{"formula": "luzonite Ga0.75Al0.25As", "sg": "#215", "case": "Ag at an interstitial site, alloy with an ordered atomic arrangement", "xc": "DFT (r2SCAN)", "remark": "the guest may have taken a host atom's site", "distance from the Ag atom to its nearest neighbour, As (charge -1) [Å]": 2.42}